DFT results

In5Bi (R32) | r²SCAN | density of states N(E) averaged over approximately E_F ± 0.4 eV: 0.443 states/eV per atom
SrMg6Ge2 (P4/mmm) | r²SCAN | density of states N(E) averaged over approximately E_F ± 0.4 eV: 0.305 states/eV per atom
Hf3Zr5N8 (P3m1), Ta substituting for Zr (site 2 of 5), 6.67% Ta | r²SCAN | density of states N(E) averaged over approximately E_F ± 0.4 eV: 0.258 states/eV per atom
YIn3N4 (Pm-3m), C substituting for N (next to 6 In), 6.25% C | r²SCAN+rVV10 | density of states N(E) averaged over approximately E_F ± 0.4 eV: 0.299 states/eV per atom
Co2HfSi2 (I4/mmm), Zr_Hf defect, 1 out of 5 | optPBE-vdW | density of states N(E) averaged over approximately E_F ± 0.4 eV: 0.559 states/eV per atom
Cu3AsS4 (Pmn21), I substituting for S (site 2 of 3), 1 in 16 | GGA-PBEsol | density of states N(E) averaged over approximately E_F ± 0.4 eV: 0.401 states/eV per atom
CrPd5P (P4/mmm), C_P defect, 1 out of 4 | r²SCAN | density of states N(E) averaged over approximately E_F ± 0.4 eV: 0.644 states/eV per atom | spin polarisation near the Fermi level: 63.22 % | total spin magnetic moment of the cell: 14.33 μ_B | maximum local spin moment: 3.573 μ_B
Sc2Zr2Fe2SiGe3 (Cm) | GGA-PBEsol | density of states N(E) averaged over approximately E_F ± 0.4 eV: 0.708 states/eV per atom | excess enthalpy over a mechanical mixture of C2/m ScZrFeGe2 and C2/m ScZrFeSi2: -18.15 meV/atom
MgNbIrNi (F-43m), Co_Ir defect, 1 out of 8 | MS-B86bl | density of states N(E) averaged over approximately E_F ± 0.4 eV: 0.843 states/eV per atom
MnFe7Pt3Ni3 (P4mm) | optPBE-vdW | density of states N(E) averaged over approximately E_F ± 0.4 eV: 0.948 states/eV per atom | spin polarisation near the Fermi level: -37.99 % | maximum local spin moment: 3.062 μ_B
Chevrel-phase YMo6S8 (R-3), v_S× defect (next to 4 Mo), periodic cell with 30 atoms | GFN1-xTB (tight binding) | density of states N(E) averaged over approximately E_F ± 0.4 eV: 0.679 states/eV per atom
Mo2GaC (R3m), Mn substituting for Mo (site 1 of 2), 25% Mn | optB88-vdW | density of states N(E) averaged over approximately E_F ± 0.4 eV: 0.515 states/eV per atom | spin polarisation near the Fermi level: -12.37 % | total spin magnetic moment of the cell: 1.791 μ_B | maximum local spin moment: 1.819 μ_B
Sc2AlN (P63/mmc), C_N defect, 12.5% C-doped | r²SCAN | density of states N(E) averaged over approximately E_F ± 0.4 eV: 0.505 states/eV per atom
Hf2CoCu3Al2 (P3m1) | HSE | density of states N(E) averaged over approximately E_F ± 0.4 eV: 0.379 states/eV per atom
Ta2Mo2Se5Te3 (P3m1), Ta_i× defect, periodic cell with 36 atoms | rVV10 (remark: doubtful: the cells may differ in a second way, such as a distortion that only some of them made, so their differences needn't come from the stated change) | density of states N(E) averaged over approximately E_F ± 0.4 eV: 0.441 states/eV per atom | total spin magnetic moment of the cell: 0.000 μ_B | maximum local spin moment: 0.000 μ_B
MnNi5P (P4/mmm), Pt substituting for Ni (11-fold site), 1 in 20 | r²SCAN | density of states N(E) averaged over approximately E_F ± 0.4 eV: 0.627 states/eV per atom | spin polarisation near the Fermi level: 3.49 % | total spin magnetic moment of the cell: 18.23 μ_B | maximum local spin moment: 3.810 μ_B
Nb14WFe (P4/mmm), neutral Nb vacancy (site 4 of 5), 32-atom cell | GGA-PBEsol | density of states N(E) averaged over approximately E_F ± 0.4 eV: 1.095 states/eV per atom | spin polarisation near the Fermi level: -0.71 % | maximum local spin moment: 0.375 μ_B
MgIrZn (Imma), Au_Ir defect, 12.5% Au-doped | r²SCAN+D3(BJ) | density of states N(E) averaged over approximately E_F ± 0.4 eV: 0.435 states/eV per atom
RhPt3Al4 (R3), Pd_Pt defect, 1 out of 12 | HSE | density of states N(E) averaged over approximately E_F ± 0.4 eV: 0.360 states/eV per atom
Si8C2Sn5Ge (Amm2) | DFT-LDA | density of states N(E) averaged over approximately E_F ± 0.4 eV: 0.190 states/eV per atom
D022 TaPd3, Sn_Ta defect, 20% Sn-doped | r²SCAN | density of states N(E) averaged over approximately E_F ± 0.4 eV: 0.387 states/eV per atom
Ca2Pt3CuAl4 (P-4m2), neutral Ca-on-Pt antisite (5-fold site), 30-atom cell | HSE12 | density of states N(E) averaged over approximately E_F ± 0.4 eV: 0.347 states/eV per atom
Ba2CuO4 (I4/mmm), Au substituting for Cu, 1 in 5 | vdW-DF3-opt2 | density of states N(E) averaged over approximately E_F ± 0.4 eV: 0.559 states/eV per atom
MgLa2Zn3In4 (C222), Cd substituting for In (site 2 of 3), 1 in 12 | r²SCAN+rVV10+SOC | density of states N(E) averaged over approximately E_F ± 0.4 eV: 0.337 states/eV per atom